TaW2S4Se2 (Cm) was studied in HISS, where its density of states within about 0.2 eV of the Fermi energy equals 0.250 states/eV per atom.

Within HSE06 hybrid DFT, Sr4Ca2SSe3Te2 (C2/m) is found to have a volumetric mass density of 4.237 g/cm^3, a ⟨d_NN⟩ of 3.027 Å, a unit-cell parameter a of 19.29 Å, a b of 4.457 Å, a unit-cell edge length c of 8.950 Å and an angle between the a and c axes of the conventional cell of 103.3 deg.

the In5Sn2(001) surface (C2/m) (t_film = 22.1 Å) was studied in DFT (PBEsol), where its surface energy γ equals 0.52 J/m².

A neutral Y monovacancy (V_Y) (site 3 of 3) in Y5C (R-3m) (simulation box of 24 atoms) was studied in r2SCAN+D3(BJ)+SOC, where its density of states within about 0.4 eV of the Fermi energy equals 1.215 states/eV per atom.

Within HSE06 hybrid DFT, Hf incorporated on the In sublattice (Hf_In) in thortveitite-type In2Si2O7 (substitution level 1/6) is found to have a calculated largest E_g near the Fermi energy of 4.503 eV and a calculated electronic gap between occupied and empty levels of 0.000 eV.

Within BEEF-vdW, the Ni2AuCu(110) surface (P4mm) (t_film = 3.8 Å) is found to have a density of states within about 0.2 eV of the Fermi energy of 1.090 states/eV per atom, a spin polarization around the Fermi energy of -60.24 % and a largest on-site spin moment of 0.548 Bohr magnetons.

Ag5Au3Sn (Imm2) was studied in PET-OMAD-S (machine-learned potential), where its V/N equals 17.4 Å3/atom.

In experiments on MnS2 (pyrite, Pa-3), the ordered moment is 5 μB (for Mn). Within HSE06 hybrid DFT, MnS2 (R-3m) is found to have a largest on-site spin moment of 3.435 Bohr magnetons.

The (11-20) surface of Ga2AlB2As5 (R3m) (7.5 Å film) was studied in HSEsol, where its ionization energy equals 5.56 eV.

the Sc2Rh4ZnSn(10-10) surface (R-3m) (t_film = 3.8 Å) was studied in DFT (PBEsol), where its surface energy γ equals 1.96 J/m².

The (110) surface of UAs (Pm-3m) (12.2 Å film) was studied in DFT (PBEsol), where its vacuum work function equals 3.55 eV.

An ultrathin sheet of CoCl3 (C2/m) (1 layer thick) was studied in rVV10, where its EA equals 5.58 eV.

the HgGeSe(110) surface (Pmn21) (t_film = 16.6 Å) was studied in DFT (PBEsol), where its EA equals 4.55 eV.

ordered Au2Zn0.5Hg0.5GeS4 (Pm) was studied in PET-OMAD-S (machine-learned potential), where its enthalpy of formation equals -0.18 eV per atom.

Within BLYP, a neutral Ba monovacancy (V_Ba) (14-fold site) in Ba5Pd2Bi (Fmmm) (32-atom simulation cell, with respect to the elemental phases) (remark: doubtful: it includes the strain energy of another functional's geometry) is found to have a ΔE_f of 0.40 eV.

Ga incorporated on the Ge sublattice (Ga_Ge) in natisite-type Na2TiGeO5 (substitution level 1/4) was studied in SevenNet-l3i5 (machine-learned potential), where its substitution energy equals 1.25 eV.

Within DFT-LDA, the Sr2Ag2In(010) surface (C2/c) (t_film = 12.2 Å) is found to have a density of states within about 0.2 eV of the Fermi energy of 0.680 states/eV per atom.

InBi4Se7 (P-3m1) was studied in rVV10, where its density of states within about 0.4 eV of the Fermi energy equals 0.243 states/eV per atom.

ZrSnSe4 (Cmc21) was studied in HSE06+D3(BJ) (remark: doubtful), where its CBM effective mass equals 0.50 mₑ.

Within DFT (PBEsol), a neutral Ga monovacancy (V_Ga) (10-fold site) in BaZn2Ga6 (P4/mmm) (36-atom simulation cell, with respect to the elemental phases) is found to have a ΔE_f of -0.04 eV.

A neutral Te vacancy (8-fold site) in Sc7As2Te2 (Imm2) (33-atom cell) was studied in HSE03 (remark: doubtful: the average over energy may be far from the value at the Fermi level itself, and can even change the other way), where its density of states within about 0.4 eV of the Fermi energy equals 0.682 states/eV per atom.

Fr4IrO4 (C2/m) was studied in r2SCAN meta-GGA (remark: not the ground state), where its largest on-site spin moment equals 1.359 Bohr magnetons.

Within HSE03, the Y2Ni2Te(11-20) surface (P-6m2) (t_film = 6.0 Å) is found to have a vacuum work function of 3.53 eV.

Within HISS, MgScAu (P-62m) is found to have a density of states within about 0.4 eV of the Fermi energy of 0.624 states/eV per atom.